DFT results

LiBaB9O15 (space group R3c) by r2SCAN meta-GGA -> theoretical least direct gap 6.25 eV
Sc$_{2}$NbPd$_{9}$ (space group P4/mmm) by r2SCAN meta-GGA -> mean Bader basin volume (Sc) 9.9 Å³, mean Bader basin volume (Nb) 12.7 Å³, mean Bader basin volume (Pd) 17.1 Å³
VFe$_{2}$Rh$_{5}$ (space group Pbam) by r2SCAN meta-GGA -> states at the Fermi level per eV per atom of its element (V 3d) 0.65, states at the Fermi level per eV per atom of its element (Fe 3d) 0.27, states at the Fermi level per eV per atom of its element (Rh 4d) 0.39
Ba$_{6}$Co$_{5}$O$_{15}$ (space group P1) by r²SCAN+U -> hole mass (at 23° from the normal to the ac plane) 3.0 m_e, hole mass (at 14° from [111]) 7.1 m_e, hole mass (at 10° from [10−1]) 13 m_e